YScGaN3 (P3m1) was studied in AM05, where its theoretical direct band gap equals 1.762 eV.
Within DFT-PBE, Mg3Zn5O8 (Imm2) (+0.75% biaxial strain in the (010) plane) is found to have an a of 6.638 Å, a lattice parameter b of 7.852 Å, a c of 7.961 Å, a calculated density of 4.225 g cm⁻³, an average nearest-neighbor distance of 1.975 Å and a minimum distance from O to its nearest neighbors of 1.968 Å.
Within DFT-PBE, AlInO3 (R3m, no. 160) is found to have an E_f of -1.85 eV per atom.
Within CHGNet 0.3.0 (machine-learned potential), 27R-SiC (R3m) (+3.6% uniaxial strain along [1-100], other dimensions held) is found to have a strain energy of 11.60 meV/atom and a stress along the uniaxial loading direction (positive for tension) of 9.971 GPa.